Calculations on Sc6TeSe5 [C2/m] with DFT-r2SCAN yield a Te-site Vzz of 1.00 ×10²¹ V/m² and a η of the EFG at Te of 0.47.
With DFT-r2SCAN, we obtain for PdPtAl2 [P2_1, No. 4] a Pd-site Vzz of 1.19 ×10²¹ V/m², a η of the EFG at Pd of 0.40, a magnitude of CQ(Pd) of 18.9 MHz and a highest pure quadrupole resonance frequency of palladium of 5.52 MHz.
With DFT-r2SCAN, we obtain for NaNbSe2 [P6_3/mmc, No. 194] a Na-site Vzz of -0.74 ×10²¹ V/m², a η of the EFG at Na of 0.00, a magnitude of CQ(Na) of 1.86 MHz, a highest pure quadrupole resonance frequency of sodium of 0.928 MHz, a Nb-site Vzz of -3.99 ×10²¹ V/m² and a η of the EFG at Nb of 0.00.
With DFT-r2SCAN, we obtain for Sr2Ir2AlSi [P4mm, No. 99] an Al-site Vzz of 0.71 ×10²¹ V/m², a η of the EFG at Al of 0.00, a magnitude of CQ(Al) of 2.50 MHz, a highest pure quadrupole resonance frequency of aluminum of 0.750 MHz, a Si-site Vzz of 1.11 ×10²¹ V/m² and a η of the EFG at Si of 0.00.